DFT results

low-density amorphous InGaZnO$_{4}$ (mass density 4.75 g/cm³) containing an H_i defect, 168-atom cell, configuration 1 by r2SCAN + transition-state theory (remark: a learned potential made the glass; the activation energy is too high, to judge by measurements) → log10 of the defect's diffusivity in cm²/s (charge +1, at 100 °C) -15.8, log10 of the defect's diffusivity in cm²/s (charge +1, at 200 °C) -12.9, log10 of the defect's diffusivity in cm²/s (charge +1, at 300 °C) -11.0, log10 of the defect's diffusivity in cm²/s (charge +1, at 400 °C) -9.7
O-site vacancy in 1:2 In:Ga amorphous oxide (cation atomic ratio), 180-atom cell, configuration 5 by HSE06 (relaxed in HSE06) + transition-state theory with r2SCAN prefactors (remark: a learned potential made the glass; not checked against measurements) → log10 of the defect's diffusivity in cm²/s (at 100 °C, Fermi level at the conduction band minimum, with trapping at charge 0) -16.9, log10 of the defect's diffusivity in cm²/s (at 200 °C, Fermi level at the conduction band minimum, with trapping at charge 0) -13.7, log10 of the defect's diffusivity in cm²/s (at 300 °C, Fermi level at the conduction band minimum, with trapping at charge 0) -11.7, log10 of the defect's diffusivity in cm²/s (at 400 °C, Fermi level at the conduction band minimum, with trapping at charge 0) -10.3
interstitial H in amorphous In-Ga-Zn oxide (In:Ga:Zn = 1:1:4), 156-atom sample no. 5 by HISS + transition-state theory with r2SCAN prefactors (remark: a learned potential made the glass; the activation energy is too high, to judge by measurements) → log10 of the defect's diffusivity in cm²/s (charge +1, at 100 °C) -20.9, log10 of the defect's diffusivity in cm²/s (charge +1, at 200 °C) -16.5, log10 of the defect's diffusivity in cm²/s (charge +1, at 300 °C) -13.6, log10 of the defect's diffusivity in cm²/s (charge +1, at 400 °C) -11.6
O-vacancy defect in a-In-Ga-Zn-O of metal composition In:Ga:Zn = 3:1:2 (atomic), 168-atom cell, configuration 2 by HISS + transition-state theory with r2SCAN prefactors (remark: a learned potential made the glass; not checked against measurements) → log10 of the defect's diffusivity in cm²/s (charge +2, at 100 °C) -18.9, log10 of the defect's diffusivity in cm²/s (charge +2, at 200 °C) -15.2, log10 of the defect's diffusivity in cm²/s (charge +2, at 300 °C) -12.8, log10 of the defect's diffusivity in cm²/s (charge +2, at 400 °C) -11.2
O-site vacancy in 1:1 Ga:Zn amorphous oxide (cation atomic ratio), 162-atom cell, configuration 6 by HSE06 + transition-state theory with r2SCAN prefactors (remark: a learned potential made the glass; not checked against measurements) → log10 of the defect's diffusivity in cm²/s (charge +2, at 100 °C) -23.8, log10 of the defect's diffusivity in cm²/s (charge +2, at 200 °C) -19.2, log10 of the defect's diffusivity in cm²/s (charge +2, at 300 °C) -16.3, log10 of the defect's diffusivity in cm²/s (charge +2, at 400 °C) -14.3